Calculated properties

Compound, Space group, System, Method, Calculated band gap [eV], lab value
CaPtAl(100) surface, Pnma, 7.1 Å slab, HSE06, 0.00, -
Ag₂Cu₇(001) surface, I4/mmm, 15.2 Å slab, HSE06, 0.00, -
Ag₃PSe₄(100) surface, Pmn2₁, 11.8 Å slab, HSE06, 2.12, -
La₃Fe₂B₂N₃(100) surface, I4/mmm, 3.6 Å slab, HSE06, 0.00, -
La₂STe₂(110) surface, Cmc2₁, 8.7 Å slab, r2SCAN, 1.48, -
Ti₂TaNbN₄(100) surface, I4/mmm, 8.6 Å slab, HSEsol, 0.00, -
Tl₈Ga, C2/m, -, PBEsol, 0.00, -
Pt3Pd2Zn4, P-3m1, "(11-20) surface, 6.4 Å film", HSE06, 0.00, -
In₂Ga₃PAs₄(010) surface, Imm2, 10.2 Å slab, r2SCAN, 0.88, -
Al2S3, C2/m, "(100) surface, 7.4 Å film", GW (G0W0 from r2SCAN), 3.75, bulk Al2S3 (wurtzite): band gap = 4.1 eV (298 K)
ZnSbI, Cmcm, -, PBEsol+D3(BJ), 0.43, -
LaAuCuGa₂(110) surface, P4/nmm, 8.7 Å slab, HSE06, 0.00, -
YNb₂B₆, P6/mmm, -, HISS, 0.00, -
Ta3NbZn12, P-6m2, -, HSE06, 0.00, -
TaSn₂(101) surface, I4/mcm, 8.6 Å slab, MS-PBEl, 0.00, -
GaNbO₄, Pnc2, -, PBEsol, 3.14, -
RbKAuAs, Ama2, "(110) surface, 4.9 Å film", vdW-DF3-opt1, 0.18, -
Au2GaSb, I-42d, -, HISS, 0.00, -
Nb4Ru5Co, C2/m, -, HSE06, 0.00, -
In2AlGa5P6Sb2, Pm, -, PBEsol, 0.00, -
RhAuIn₄, P4/mmm, -, HSE06, 0.00, -
Mg3Y3Cu2Ga, P-62m, "(10-10) surface, 19.3 Å film", HSE06, 0.00, -
TaMnRuGa, F-43m, -, r2SCAN-L, 0.00, -
Cu2CdSiS2Se2, Fmm2, -, HISS, 2.39, -